Simulation summary

gas-phase DEA reaction C2F5Cl + e⁻ → CF3CFCl + F⁻, parent molecule: chloropentafluoroethane / CCSD(T)//ωB97X-D3(BJ) (remark: not checked against measurements) / thermochemical reaction threshold ΔE(0 K) 1.63 eV
gas-phase reaction Ga(iPr)Cl2 → GaHCl2 + propene / r²SCAN-D4//PBE0-D3(BJ) (remark: not checked against measurements) / reaction enthalpy ΔH_r at T = 298 K 113.5 kJ mol⁻¹
aqueous cleavage of the Ge-O bond of GeH(GeH3)2-OH (a cluster model of germanium) by HF2⁻, 3 further explicit waters, etchant at 1 mol/L, associative path / ωB97M-V/C-PCM//B3LYP-D4 (remark: this method missed its lab check) / largest free energy barrier at 25 °C measured from the reactants or any preceding minimum 54.8 kJ mol⁻¹ / log10 k (Eyring, per bond, k in s⁻¹, 25 °C, 1 M etchant) 3.2
amorphous Al2O3 surface with an OH density of 7.2 nm⁻², reaction MoCl5 → MoCl4* + Cl* at a full inhibitor layer of hexanethiol (bound by HexSH + OH* → C6H13S* + H2O; 4.5 per nm²), 1.11 nm² cell, gas at 10 Pa / transition-state theory on optB88-vdW//r²SCAN+rVV10 (remark: not checked against measurements; a higher saddle may lie on the way; a surface atom is drawn up, over an unknown barrier; an unconfirmed saddle; one patch of a glass that a learned potential made; the product can fall back, so it assumes a further step that takes 1 s; the slab has a lower form; with estimated vibrations) / log10(net TOF / s⁻¹) at 250 °C, without competing reactions -23.9 / log10(net TOF / s⁻¹) at 400 °C, without competing reactions -21.7 / log10(net TOF / s⁻¹) at 550 °C, without competing reactions -20.2
perovskite SrTiO3 with 3 Sr replaced by Ba in a supercell of 4 formula units, lowest arrangement found, (001) film at 0% biaxial strain, space group Pm, pseudocubic axes a ≤ b / r²SCAN+rVV10 (remark: not checked against measurements; for one orientation of the dopants) / a-axis length 3.978 Å / unit cell parameter b 3.978 Å / c lattice parameter 3.977 Å / volume per f.u. 62.93 Å^3 / mean metal–anion–metal bridging angle between octahedra 173.1 degrees / greatest deviation of any interaxial angle from 90° 0.1 degrees
(2×1)-reconstructed Si(100) surface with each dimer atom capped by a single F, etch step (*Si)SnF3 + *Si-F → *Si + *Si + SnF4(g) (SnF4 leaving, with a neighbour's F; once the site has reacted with 2 F2; Sn in place of the reacting Si atom), 1.18 nm² cell / HSE06-D3(BJ)//r²SCAN+rVV10 (remark: r2SCAN+rVV10 missed its lab check on desorption; may include the relief of strain in an etched pit) / reaction energy to separated products 3.03 eV
bond cleavage in COOH* yielding CO* and OH* on a hexagonal MoSi2(10-11) surface terminated by Si atoms / harmonic transition-state theory on RPBE//rev-vdW-DF2 (remark: the surface itself rearranges) / log10 of the rate constant of the forward reaction in s⁻¹ at 200 °C 3.1 / log10 of the rate constant of the forward reaction in s⁻¹ at 300 °C 4.9 / log10 of the rate constant of the forward reaction in s⁻¹ at 400 °C 6.1
LaAl [Cmcm], r2SCAN structure, axes c < b < a / LAK / average carrier speed at the Fermi level 4.81 ×10⁵ m/s
H interstitial in amorphous InGaZnO4 (cooling rate 270 K/ps), mean over O sites bonded to 2 In + 1 Zn / r2SCAN (remark: a learned potential made the glass; not checked against measurements) / ΔE relative to the O-site average, q = +1 -0.36 eV
neutral Cl atom interacting with a neutral Ta atom in vacuum, lowest electronic state found, relative to the separate atoms / scalar-relativistic r²SCAN (remark: not checked against measurements; lacks spin-orbit coupling, which matters here) / E_int at R = 1 Å 129.8 eV / E_int at R = 1.1 Å 83.66 eV / E_int at R = 1.2 Å 53.38 eV / E_int at R = 1.3 Å 33.19 eV / E_int at R = 1.4 Å 19.90 eV / E_int at R = 1.5 Å 11.01 eV
clean Mo(110) single-crystal surface, ordered monolayer of the alkyne C20H38 (R-C≡CH → RCC* + ½ H2, R = octadecyl), 4.77 molecules per nm², 1 per cell / BEEF-vdW on rev-vdW-DF2 geometries (remark: not checked against measurements) / monolayer formation energy per molecule from the uncoated substrate and the vapor (negative values favorable) -4.10 eV / Φ_bare 4.79 eV
amorphous In-Ga-Zn oxide (In:Ga:Zn = 2:2:1), Ga atom (neighbours O at 1.88, 1.88, 1.88, 2.05 and 2.10 Å; nearest metal Zn at 2.95 Å), defect-free, quenched sample 2 / r²SCAN ΔSCF (remark: not checked against measurements; a learned potential made the glass) / ΔE_B(Ga 2p) with respect to the pristine-film Ga average 0.05 eV
Si(OEt)4 adsorbed on Ge(100)-(2×1), with one Cl on each dimer atom, coverage 0.78 per nm², intact / HSE06-D3//r²SCAN+rVV10 (remark: not checked against measurements) / adsorption energy E_ads (negative = exothermic) -0.61 eV
zinc-blende Ge0.5Si0.5, boron substituting for silicon / r²SCAN with HSE06 band edges (remark: this method missed its lab check) / highest stable charge state 0.00 e / lower limit of the stable charge states -1 e
bare Cu(111), C atom (in CH3; bonded to 3 H, and to 3 Cu of the surface) of the adsorbed product of the step SiMe3* → SiMe2* + Me* (earlier: SiMe3(NMe2) dissociates at its bond to NMe2), coverage 1.14 per nm² / PBEsol ΔSCF on r²SCAN+rVV10 geometries (remark: not checked against measurements; the product may have lower forms) / shift in carbon 1s binding energy, after adding the work function of the surface without adsorbate, from that of C bonded to 3 H and one Si in N,N-dimethyltrimethylsilylamine vapour -0.98 eV
gas-phase dissociative electron attachment e⁻ + BEt3 → BEt2 + C2H5⁻ / r²SCAN-D4//ωB97X-D3(BJ) (remark: not checked against measurements) / thermochemical reaction threshold ΔE(0 K) 4.33 eV